{"compound": "Pt2ZnAl", "space_group": "P4/mmm", "method": "r²SCAN", "formation enthalpy [eV per atom]": -0.84}
{"compound": "PtN2O2", "space_group": "R-3m", "system": "at 1 GPa", "method": "DFT-LDA", "theoretical lowest direct band-gap energy E_dir [eV]": 2.257}
{"compound": "ordered CuSn0.5Si0.5P2", "space_group": "I-4", "method": "BEEF-vdW", "formation enthalpy [eV per atom]": -0.06}
{"compound": "Ni4MnGe3", "space_group": "Im-3m", "method": "GGA-PBEsol", "remark": "not the ground state", "density of states within about 0.2 eV of the Fermi energy [states/eV per atom]": 0.588, "DOS spin polarization near EF [%]": -5.50, "polycrystalline shear modulus in the Voigt-Reuss-Hill approximation [GPa]": 36.42, "Young's modulus E in the Hill approximation [GPa]": 102.0, "C11 [GPa]": 187.2, "C12 [GPa]": 163.1}
{"compound": "V5Pd", "space_group": "Cmmm", "system": "under uniaxial strain of -0.75% in the [001] direction", "method": "r²SCAN", "cell volume per atom [Å^3/atom]": 13.4}
{"compound": "selenious anhydride", "space_group": "Pmc21", "method": "HSE06+D3", "remark": "without LO-TO splitting", "highest-frequency Γ mode without LO–TO splitting [1/cm]": 961}
{"compound": "CaB2HfO6", "space_group": "R-3c", "system": "-3.6% biaxial strain in the (0001) plane, other dimensions held", "method": "r²SCAN", "lowest optical-branch frequency at the BZ center (negative for an imaginary mode) [1/cm]": 26.31, "mean clamped-ion dielectric constant": 3.229, "isotropically averaged refractive index n(λ → ∞)": 1.797, "ne − no": -0.089}
{"compound": "HfV3CN3", "space_group": "Amm2", "method": "HISS", "theoretical bandgap energy [eV]": 0.00}